At the a dielectric-dependent hybrid with spin–orbit coupling level, the KTaO3/SrZrO3 interface, coherently strained to (001)-oriented SrZrO3 (remark: this method failed a lab check: barrier for electrons) shows a conduction band lineup (second layer measured from the first layer) of 1.844 eV.
At the r²SCAN+rVV10 with HSE06 band edges level, the CrB4(001) [Pnnm]/CaZn2As2(0001) [P-3m1] interface (remark: this method failed a lab check: a barrier's change between two metals on one substrate) shows a Schottky barrier height for electrons of 0.83 eV and a Schottky barrier height for holes of 0.38 eV.
At the r²SCAN+rVV10 level, an YB4(100) [P4/mbm]/InSe(0001) [P-6m2] stack shows a closest atomic contact across the interface of 1.98 angstrom and an interface dipole of -1.54 eV.
According to a dielectric-dependent hybrid with spin–orbit coupling, the β-Al0.5In0.5GaO3/β-Al0.5In0.25Ga1.25O3 interface, coherently strained to (010)-oriented β-Ga2O3 (remark: this method failed a lab check: barrier for holes) has a valence band lineup (first layer measured from the second layer) of 0.134 eV.
At the r²SCAN+rVV10 with HSE06 band edges level, a film of BiOBr(001) [P4/nmm] on SrCN2(11-20) [R-3m] shows a valence band lineup (film measured from the substrate) of -2.67 eV.
At the r²SCAN+rVV10 level, a CuGaO2(01-12) [R-3m]/LaYO3(100) [Pnma] stack shows a W_sep of 1.62 J/m2, a closest atomic contact across the interface of 1.90 angstrom and an interface dipole of 0.99 eV.
At the r²SCAN+rVV10 level, an AlSb(110) [F-43m]/ZnSiAs2(110) [I-42d] stack shows a W_sep of 0.93 J/m2, a closest atomic contact across the interface of 2.42 angstrom and an interface dipole of -0.24 eV.
According to hybrid DFT (HSE06), Be in place of Ge at the interface of GaAs on Ge(001) (1.55×10¹⁴ per cm²) has a ΔE vs. main interface site (Ge site, Ge interior) of 0.60 eV and an energy of the substitutional solute in the first atomic layer on the Ge side, relative to the primary interface site of 0.00 eV.
According to r²SCAN+rVV10 with HSE06 band edges, a film of Cu2CdSnS4(001) [I-42m] on WO3(001) [P4/nmm] has a valence band lineup (film measured from the substrate) of 1.49 eV and a conduction band lineup (film measured from the substrate) of 0.90 eV.
According to r²SCAN+rVV10, the BN(110) (zinc blende type)–Ni(111) interface has an interface spacing of 1.85 angstrom.
According to r²SCAN+rVV10, a Zr3Si(100) [P42/n]/RbLaO2(10-14) [R-3m] stack (remark: this method failed a lab check: work of separation) has a W_sep of 1.47 J/m2.
According to r²SCAN with hybrid band edges, Ga0.9Zn0.1O1.45 on InGaAs2 (remark: a learned potential made the glass; this method failed its lab check) has an electron injection barrier of 0.676 eV and a hole injection barrier of 3.341 eV.
At the r²SCAN with HSE06 band edges level, the crystalline ZrC–ZrO2 interface, with 7 interfacial O atoms per nm² (remark: a learned potential made the glass; doubtful) shows a Schottky barrier height for holes of 4.136 eV.
At the r²SCAN+rVV10 with HSE06 band edges level, Pnma SrSnO3(010) on Cmce LaOS(201) shows a valence band lineup (film measured from the substrate) of -3.20 eV and a conduction band lineup (film measured from the substrate) of -2.14 eV.
At the r²SCAN+rVV10 with HSE06 band edges level, the Pb-terminated tetragonal perovskite-type PbTiO3(100)–Rh(111) interface shows a Schottky barrier height for electrons of 1.52 eV.
At the DFT (r2SCAN) level, the LuPt–ZrO2 interface (remark: a learned potential made the glass) shows a vacuum work function of the electrode cleaved from the insulator of 3.256 eV and a rigid work of separation of 3.169 J/m2.
According to DFT (r2SCAN), a PtSi contact to GaP(001) has an interface energy per unit area of 0.81 J/m2.
According to HSE06 with spin–orbit coupling, the InAs0.4375P0.5625/GaP0.3125Sb0.6875 interface, coherently strained to (001)-oriented InP has a valence band lineup (first layer measured from the second layer) of -0.601 eV and a calculated energy gap of the first layer of 0.896 eV.
At the r²SCAN with HSE06 band edges level, crystalline Ru3Re on amorphous HfO2 with 7 O/nm² between them (remark: a learned potential made the glass; doubtful) shows a Schottky barrier height for holes of 2.534 eV.
According to r²SCAN+rVV10 with HSE06 band edges, a film of ZnTe(110) [F-43m] on AlInAs2(100) [P-4m2] [zincblende (110)] (remark: not checked against measurements) has a valence band lineup (film measured from the substrate) of -0.03 eV and a conduction band lineup (film measured from the substrate) of 0.60 eV.
At the DFT (r2SCAN) level, CaSi on Si(110) shows an interface energy per unit area of 0.56 J/m2.
At the r²SCAN+rVV10 level, P6/mmm ScB2(11-20) on Pmc21 AlGaN2(100) [wurtzite (11-20)] shows a closest atomic contact across the interface of 1.62 angstrom and an interface dipole of -0.02 eV.
According to DFT (r2SCAN), a CaSi contact to AlGaAs2(110) has an interface energy per unit area of -0.83 J/m2.
At the r²SCAN+rVV10 level, a MoN(10-10) [P63mc]/SiGe(110) [F-43m] stack (remark: this method failed a lab check: work of separation) shows a W_sep of 2.85 J/m2.
According to r²SCAN+rVV10 with HSE06 band edges, a film of CaTiO3(010) [Pnma] on Ba3GeO(010) [Pnma] has a valence band lineup (film measured from the substrate) of -3.60 eV and a conduction band lineup (film measured from the substrate) of -0.26 eV.
At the r²SCAN+rVV10 level, Re(0001) on Sc2O3(110) (bixbyite structure) (remark: this method failed a lab check: a work of adhesion's change between two substrates) shows a W_sep of 1.53 J/m2, an adhesion energy Wad (capped at twice the metal's surface energy) of 1.53 J/m2 and a Young–Dupré contact angle of 121 degrees.
According to r²SCAN+rVV10, Sr(111) on Nb2O5(111) (B-type pentoxide structure) (remark: this method failed its lab check) has a W_sep of 2.07 J/m2, an adhesion energy Wad (capped at twice the metal's surface energy) of 0.86 J/m2 and a Young–Dupré contact angle of 0 degrees.
At the r²SCAN+rVV10 level, a Ti2AlN(0001) [P63/mmc]/NaNO3(0001) [R-3c] stack shows a closest atomic contact across the interface of 1.92 angstrom and an interface dipole of 1.27 eV.
According to r²SCAN+rVV10 with HSE06 band edges, a film of ZnSnP2(110) [I-42d] on Ge(110) [Fd-3m] (remark: not checked against measurements) has a valence band lineup (film measured from the substrate) of -0.90 eV and a conduction band lineup (film measured from the substrate) of 0.15 eV.
At the r²SCAN+rVV10 with HSE06 band edges level, Fm-3m HfN(100) on Ia-3 In2O3(100) (remark: this method failed a lab check: a barrier's change between two metals on one substrate) shows a Schottky barrier height for electrons of -0.27 eV and a Schottky barrier height for holes of 2.87 eV.
According to r²SCAN with HSE06 band edges, a TiGe2 contact to InAs(001) (remark: this method failed a lab check: a barrier's change between two contacts on one III–V crystal; this method failed a lab check: a barrier's change between two nitrides or other such compounds on Si or Ge) has a Schottky barrier height for electrons of -0.55 eV and a Schottky barrier height for holes of 0.80 eV.
According to r²SCAN+rVV10, a ZrC(100) [Fm-3m]/ZnS(100) [F-43m] stack (remark: this method failed a lab check: work of separation) has a W_sep of 1.11 J/m2.